Simulation summary

With MACE-MPA-0 (machine-learned potential), we obtain for Ru$_3$CuAl$_8$ [Immm] an atomic volume of 13.9 Å³ per atom.
With LDA, we obtain for HfN [P-62m] an average DOS within approximately ±0.4 eV of the Fermi level of 0.527 states/eV per atom.